DFT results

crystal & space group & case & method & remark & result \\
\hline
CaMgTe₂ & R3̄m, no. 166 & - & r2SCAN+rVV10 and r2SCAN & - & electron–LO-phonon coupling constant α_e 1.20; electron polaron binding energy 37 meV; e⁻ polaron eff. mass 0.48 m_0; Frohlich coupling strength for holes 1.29; polaron binding energy for holes 39 meV; polaron-renormalized hole effective mass 0.58 m_0 \\
Mn₂VSbO₆ & P2₁/c, no. 14 & - & r2SCAN+U & - & Δa/a (%) per 1% ΔV/V 0.33; relative change in lattice constant b (%) for a volume expansion of 1% 0.24; per cent change in c-axis length for a unit-cell volume change of 1 per cent 0.40 \\
ZnScGaO₄ & R3m, no. 160 & - & r2SCAN meta-GGA & - & powder d_eff 0.92 pm/V; largest nonlinear optical coefficient d with fundamental and second harmonic polarised in the same direction 1.13 pm/V; Miller coefficient 0.033 pm/V \\
CrSiAsO & P4/nmm & - & r2SCAN meta-GGA & - & computed bandgap energy 0.00 eV \\
SrB₂O₄ & P2₁/c, no. 14 & n-type conduction & HSE06 + SOC & - & highest power factor normalised by the relaxation time at room temperature 8.7 ×10¹⁰ W/(m K² s); highest power factor normalised by the relaxation time at 600 K 23 ×10¹⁰ W/(m K² s); highest power factor normalised by the relaxation time at 900 K 38 ×10¹⁰ W/(m K² s) \\
Cu₂MgGeTe₄ & I4̄2m, no. 121 & - & r2SCAN+rVV10 and r2SCAN & - & second-order elastic constant C11 71.3 GPa; second-order elastic constant C12 45.0 GPa; second-order elastic constant C13 43.6 GPa; second-order elastic constant C33 68.9 GPa; second-order elastic constant C44 28.9 GPa; second-order elastic constant C66 30.6 GPa \\
DyRh₃Si₂ & P6/mmm, no. 191 & - & r2SCAN + SOC & The undoped crystal's own electrons and holes change the coefficient by 10 μV/K or more up to 10²¹ per cm³ at 300 K, up to 10²¹ at 600 K and up to 10²¹ at 900 K, and the second set's often at heavier doping and lower temperature too. Those values, of which some even have their sign reversed, hang on the overlap, and on giving electrons and holes the same relaxation time & undoped conductivity σ along lattice vector a divided by scattering time τ at room temperature 170 ×10¹⁸ per Ω m s; undoped conductivity σ along lattice vector a divided by scattering time τ at 600 K 170 ×10¹⁸ per Ω m s; undoped conductivity σ along lattice vector a divided by scattering time τ at 900 K 170 ×10¹⁸ per Ω m s; undoped conductivity σ along lattice vector c divided by scattering time τ at room temperature 1300 ×10¹⁸ per Ω m s; undoped conductivity σ along lattice vector c divided by scattering time τ at 600 K 1300 ×10¹⁸ per Ω m s; undoped conductivity σ along lattice vector c divided by scattering time τ at 900 K 1300 ×10¹⁸ per Ω m s \\
monoclinic GaTe & - & at 300 K & r2SCAN+rVV10 & - & cubic force at classical thermal amplitudes (% of harmonic) 18; % of heat-carrying phonon scattering from 4ph processes 8; coherence contribution to lattice thermal conductivity in percent 1 \\